Calculated properties

Within DFT-LDA, CsCd₂GaSe₄ (space group I4̄2m) is found to have a volume of 27.9 Å³/atom.
Zn3S2Se (space group Imm2) was studied in PET-MAD-S 1.6 (machine-learned potential), where its volume equals 20.6 Å³/atom.